According to r²SCAN+rVV10, a random solid solution of HgxMg1−xS (x = 0.109) (F-43m, #216) has an enthalpy of mixing of 1.5 meV per atom, an interaction parameter of mixing Ω_mix of 0.031 eV per shared site, a crystallographic density Dx of 2.75 g cm⁻³ and a V/V_Vegard − 1 of -0.1 %.
According to DFT (r2SCAN), a random alloy of Sc0.5Lu1.5O3 (Ia-3) has an enthalpy of mixing of 11.2 meV per atom, an interaction parameter of mixing Ω_mix of 0.149 eV per shared site, a crystallographic density Dx of 8.26 g cm⁻³ and a V/V_Vegard − 1 of 0.1 %.
According to DFT (r2SCAN), a random solid solution of BexZn1−xSiN2 (x = 0.5) (Pna2_1, #33) has an enthalpy of mixing of 37.2 meV per atom, an interaction parameter of mixing Ω_mix of 0.595 eV per shared site, a crystallographic density Dx of 4.16 g cm⁻³ and a V/V_Vegard − 1 of 0.5 %.
At the DFT (r2SCAN) level, a random solid solution of ZrxHf1−xO2 (x = 0.75) (P2_1/c, #14) shows an enthalpy of mixing of 0.4 meV per atom, an interaction parameter of mixing Ω_mix of 0.006 eV per shared site, a crystallographic density Dx of 6.84 g cm⁻³ and a V/V_Vegard − 1 of 0.0 %.
According to DFT (r2SCAN), a random solid solution of Ni1−xIrx (x = 0.508) (Fm-3m, #225) has an enthalpy of mixing of 34.8 meV per atom, an interaction parameter of mixing Ω_mix of 0.139 eV per shared site, a net spin magnetization of 0.47 Bohr magnetons per atom, a crystallographic density Dx of 16.63 g cm⁻³ and a V/V_Vegard − 1 of 2.7 %.
According to r²SCAN+rVV10, a random alloy of Ga0.633Au0.367Sb (F-43m) (remark: Its Au was calculated without spin, though such an ion may have a moment. In our three tests the state with spin was the lower, so these values may be a wrong state's) has an enthalpy of mixing of 31.3 meV per atom, an interaction parameter of mixing Ω_mix of 0.270 eV per shared site, a crystallographic density Dx of 6.94 g cm⁻³ and a V/V_Vegard − 1 of 0.0 %.
According to r²SCAN+rVV10, a random solid solution of CdSe1−xSx (x = 0.371) (F-43m, #216) has an enthalpy of mixing of 3.4 meV per atom, an interaction parameter of mixing Ω_mix of 0.029 eV per shared site, a crystallographic density Dx of 5.33 g cm⁻³ and a V/V_Vegard − 1 of -0.1 %.
According to DFT (r2SCAN), a random solid solution of FeAl1−xSix (x = 0.5) (Pm-3m, #221) has an enthalpy of mixing of -16.3 meV per atom, an interaction parameter of mixing Ω_mix of -0.130 eV per shared site, a crystallographic density Dx of 6.39 g cm⁻³ and a V/V_Vegard − 1 of -4.6 %.
At the DFT (r2SCAN) level, a random solid solution of (BaxSr1−x)2SiO4 (x = 0.375) (Pnma, #62) shows an enthalpy of mixing of 10.2 meV per atom, an interaction parameter of mixing Ω_mix of 0.153 eV per shared site, a crystallographic density Dx of 4.88 g cm⁻³ and a V/V_Vegard − 1 of 1.0 %.
At the r²SCAN+U level, a random alloy of LaV0.75Cr0.25O3 (Pnma) shows an enthalpy of mixing of 3.5 meV per atom, an interaction parameter of mixing Ω_mix of 0.093 eV per shared site, a crystallographic density Dx of 6.55 g cm⁻³ and a V/V_Vegard − 1 of 0.1 %.
At the r²SCAN+U level, a random solid solution of (VxAl1−x)2O3 (x = 0.25) (R-3c, #167) shows an enthalpy of mixing of 30.0 meV per atom, an interaction parameter of mixing Ω_mix of 0.400 eV per shared site, a net spin magnetization of 0.00 Bohr magnetons per atom, a crystallographic density Dx of 4.24 g cm⁻³ and a V/V_Vegard − 1 of 0.5 %.
According to DFT (r2SCAN), a random solid solution of CaxY1−xMn2Ge2 (x = 0.75) (I4/mmm, #139) has an enthalpy of mixing of 3.0 meV per atom, an interaction parameter of mixing Ω_mix of 0.080 eV per shared site, a net spin magnetization of 0.00 Bohr magnetons per atom, a crystallographic density Dx of 5.48 g cm⁻³ and a V/V_Vegard − 1 of -0.4 %.
At the r²SCAN+U level, a random solid solution of In2V0.75Ti0.25O5 (Pna2_1, #33) shows an enthalpy of mixing of 0.0 meV per atom, an interaction parameter of mixing Ω_mix of 0.001 eV per shared site, a net spin magnetization of 0.09 Bohr magnetons per atom, a crystallographic density Dx of 6.35 g cm⁻³ and a V/V_Vegard − 1 of 0.0 %.
According to DFT (r2SCAN), a random solid solution of RuxMn1−xSi (x = 0.75) (P2_13, #198) has an enthalpy of mixing of 0.8 meV per atom, an interaction parameter of mixing Ω_mix of 0.009 eV per shared site, a net spin magnetization of 0.34 Bohr magnetons per atom, a crystallographic density Dx of 7.60 g cm⁻³ and a V/V_Vegard − 1 of 1.1 %.
At the r²SCAN+rVV10 level, a random alloy of Cu2HgSnTeS3 (I-42m) shows an enthalpy of mixing of 26.9 meV per atom, an interaction parameter of mixing Ω_mix of 0.287 eV per shared site, a crystallographic density Dx of 6.05 g cm⁻³ and a V/V_Vegard − 1 of -0.1 %.
According to r²SCAN+rVV10, a random solid solution of InxRu1−xSb (x = 0.633) (F-43m, #216) (remark: The cell didn't keep the structure that is given, since its atoms moved up to 1.9 Å from their sites and it was strained by 8%, so its values are those of a distorted form) has an enthalpy of mixing of -28.1 meV per atom, an interaction parameter of mixing Ω_mix of -0.242 eV per shared site, a crystallographic density Dx of 7.12 g cm⁻³ and a V/V_Vegard − 1 of -11.3 %.
At the DFT (r2SCAN) level, a random alloy of SrGa0.4Al3.6O7 (C2/c) shows an enthalpy of mixing of 1.1 meV per atom, an interaction parameter of mixing Ω_mix of 0.038 eV per shared site, a crystallographic density Dx of 3.40 g cm⁻³ and a V/V_Vegard − 1 of 0.0 %.
According to DFT (r2SCAN), a random solid solution of SrZnAsxSb1−xF (x = 0.733) (P4/nmm, #129) has an enthalpy of mixing of 6.7 meV per atom, an interaction parameter of mixing Ω_mix of 0.138 eV per shared site, a crystallographic density Dx of 5.42 g cm⁻³ and a V/V_Vegard − 1 of 0.2 %.
At the r²SCAN+U level, a random solid solution of Sr3V0.5Ti1.5O7 (I4/mmm, #139) shows an enthalpy of mixing of -3.1 meV per atom, an interaction parameter of mixing Ω_mix of -0.100 eV per shared site, a crystallographic density Dx of 5.08 g cm⁻³ and a V/V_Vegard − 1 of 0.0 %.
At the r²SCAN+U level, a random solid solution of SrMoxGe1−xO3 (x = 0.25) (Pm-3m, #221) shows an enthalpy of mixing of -0.7 meV per atom, an interaction parameter of mixing Ω_mix of -0.020 eV per shared site, a net spin magnetization of 0.00 Bohr magnetons per atom, a crystallographic density Dx of 6.18 g cm⁻³ and a V/V_Vegard − 1 of 0.4 %.
According to DFT (r2SCAN), a random solid solution of La2Sn1.5Zr0.5O7 (Fd-3m, #227) has an enthalpy of mixing of 1.4 meV per atom, an interaction parameter of mixing Ω_mix of 0.040 eV per shared site, a crystallographic density Dx of 6.56 g cm⁻³ and a V/V_Vegard − 1 of 0.0 %.
According to DFT (r2SCAN), a random solid solution of ZnSe1−xSx (x = 0.509) (F-43m, #216) has an enthalpy of mixing of 8.0 meV per atom, an interaction parameter of mixing Ω_mix of 0.064 eV per shared site, a crystallographic density Dx of 4.75 g cm⁻³ and a V/V_Vegard − 1 of -0.1 %.
At the r²SCAN+U level, a random solid solution of YxLa1−xCoO3 (x = 0.75) (Pnma, #62) shows an enthalpy of mixing of 30.3 meV per atom, an interaction parameter of mixing Ω_mix of 0.807 eV per shared site, a net spin magnetization of 0.00 Bohr magnetons per atom, a crystallographic density Dx of 6.12 g cm⁻³ and a V/V_Vegard − 1 of 6.1 %.
According to r²SCAN+rVV10, a random solid solution of (SbxRh1−x)2Te3 (x = 0.875) (R-3m, #166) has an enthalpy of mixing of 2.3 meV per atom, an interaction parameter of mixing Ω_mix of 0.053 eV per shared site, a net spin magnetization of 0.00 Bohr magnetons per atom, a crystallographic density Dx of 6.51 g cm⁻³ and a V/V_Vegard − 1 of 1.0 %.